{"compound": "surface-bound Ti(HN(CH3)2)(NH) on TiN(100) with mixed nitrogen–titanium termination", "method": "rev-vdW-DF2", "shortest Ti–N bond length between adsorbate and surface [Å]": 1.92, "shortest adsorbate-surface Ti-Ti bond length [Å]": 2.83, "shortest N–Ti bond length between adsorbate and surface [Å]": 2.08, "longest Ti-N bond length in the adsorbate [Å]": 2.24, "C–N bond length in the adsorbate [Å]": 1.48}